DFT results

Calculations on the Mo vacancy on Si-terminated C11b MoSi2(101) (ideal cut, lowest-energy termination) with RPBE (remark: not checked against measurements; its lowest form is Si vacancy plus Si on Mo's site; may depend on the cell's size; uses lower magnetic states in which it wasn't relaxed; this ideal face wouldn't be stable in equilibrium; may not be converged with the cell's size) yield an effective formation energy at 300 °C relative to the stoichiometric bulk crystal of 0.60 eV.